First-principles data

| Crystal | Symmetry | System | Method | Remark | Result |
|---|---|---|---|---|---|
| Ga₄P₃As | Pmm2, #25 | - | r²SCAN | - | enthalpy of formation -0.50 eV/atom |
| PtCu | P4/nmm, #129 | - | r²SCAN | - | enthalpy of formation -0.11 eV/atom |
| TiMnRhPb | F4̄3m, #216 | - | HSE06 | doubtful | computed E_gap 0.46 eV |
| Sc2InS | R3m | - | HSE06 | without LO-TO splitting | highest Γ-point phonon frequency 363 cm^-1 |
| InAlBP₃ | Cm, #8 | - | PET-OMAD-S (machine-learned potential) | - | Debye temperature from elastic wave velocities 454.5 K |
| CuAg | P6̄m2, #187 | fixed PdAg cell | EAM (force field) | without LO-TO splitting | highest Γ-point phonon frequency 166 cm^-1 |
| Pb₂CaS₃ | P3̄m1, #164 | - | GLLB-SC | - | harmonic average of the effective mass of holes over crystal directions 0.313 m_0 |
| MgHgSn₂P₄ | I4̄, #82 | - | HSEsol | - | harmonic average of the effective mass of holes over crystal directions 0.275 m_0 |
| CdAt₂ | R3̄m, #166 | under an applied pressure of 0.5 GPa | HSE06+D3 | - | lattice parameter along the a axis 4.344 Å; c-axis lattice parameter 21.16 Å; density ρ 7.672 g/cc; average nearest-neighbor distance ⟨dNN⟩ 3.074 Å; shortest Cd nearest-neighbour distance 3.074 Å; d_max from Cd to its first coordination shell 3.074 Å |
| Cu2SiSe3 | Imm2 | - | HSE06 | - | enthalpy of formation -0.41 eV/atom |
| W₂TiSi₂C₅ | P3m1, #156 | - | r2SCAN+SOC | - | volume 11.9 Å^3/atom |
| CaZnSn | P6₃/mmc, #194 | - | GGA-PBEsol | - | average DOS within approximately ±0.2 eV of the Fermi level 0.228 states/eV per atom; orientationally averaged unscreened plasma frequency 3.093 eV; bare in-plane plasma frequency ωp,ab 3.232 eV; intraband plasma frequency ωp (E ∥ c) 2.796 eV; product of resistivity and electron mean free path, averaged over directions 36.86 10⁻¹⁶ Ω m²; bulk resistivity × MFP, basal plane 34.61 10⁻¹⁶ Ω m² |
| cubic cesium germanium bromide | - | - | HSE06 | - | density ρ 4.284 g/cc; average nearest-neighbor distance ⟨dNN⟩ 3.014 Å; lattice parameter along the a axis 5.568 Å; average Ge-site bond length (6 nearest neighbors) 2.784 Å |
| Li₅InO₄ | P2/m, #10 | - | M06-2X | - | computed E_gap 8.41 eV |
| FeC₂N₂S₂ | C2/m, #12 | -1.5% uniaxial strain parallel to [100] | rVV10 | not the ground state | wavenumber of the lowest-lying optical phonon at the Brillouin zone centre (negative if imaginary) 110.0 cm^-1 |
| Na₃InCl₆ | R3̄, #148 | - | GGA-PBEsol | - | elastic modulus C44 11.57 GPa; Poisson's ratio (Hill) 0.310; polycrystalline longitudinal sound velocity 3.672 km s⁻¹; polycrystalline transverse sound velocity 1.929 km s⁻¹; Debye temperature from elastic wave velocities 219.0 K |
| FeCo2Sn4 | I4/mmm | - | MACE-MPA-0 (machine-learned potential) | - | Voigt–Reuss–Hill shear modulus 25.06 GPa; modulus of elasticity (Hill average) 67.69 GPa; elastic modulus C11 121.5 GPa; elastic modulus C12 48.12 GPa; elastic modulus C13 53.56 GPa; elastic modulus C33 126.9 GPa |
| CsNdO₂ | R3̄m, #166 | under an applied pressure of 8 GPa | PBE0-1/3 | - | maximum atom-resolved spin moment 2.850 Bohr magnetons |
| Si3C | R3m | at 10 GPa | r²SCAN | doubtful: the k-mesh, or the interpolation on it, may be too coarse | average DOS within approximately ±0.2 eV of the Fermi level 0.197 states/eV per atom; ⟨vF⟩ 8.692 10⁵ m/s; orientationally averaged unscreened plasma frequency 5.622 eV; bare in-plane plasma frequency ωp,ab 5.865 eV; intraband plasma frequency ωp (E ∥ c) 5.100 eV; product of resistivity and electron mean free path, averaged over directions 14.45 10⁻¹⁶ Ω m² |
| MgHg3SeTe3 | R3m | +1.6% biaxial strain in the (0001) plane | LDA | without LO-TO splitting | highest Γ-point phonon frequency 263 cm^-1 |
| Mg₂Hg₄STe₅ | P3m1, #156 | - | GGA-PBEsol | - | elastic modulus C44 11.45 GPa; Poisson's ratio (Hill) 0.357; polycrystalline longitudinal sound velocity 3.004 km s⁻¹; polycrystalline transverse sound velocity 1.415 km s⁻¹; Debye temperature from elastic wave velocities 148.8 K |
| Zr3RhGa5 | P-62m | - | HSE06 | - | computed E_gap 0.00 eV |
| Mo₄Si₂CN | P3̄m1, #164 | - | PET-OMat-S (machine-learned potential) | - | wavenumber of the lowest-lying optical phonon at the Brillouin zone centre (negative if imaginary) 62.85 cm^-1 |
| PdAgN₂ | P6₃/mmc, #194 | - | r2SCAN+rVV10 | - | volume 12.4 Å^3/atom |